First-principles data

LaLu5ScAlO12 (Cm, #8)
functional: DFT-PBEsol
remark: doubtful: the cell and its end members may not have kept one structure
ΔE_mix vs. Cm LaLu5Al2O12 and Cm LaLu5Sc2O12: 22.89 meV/atom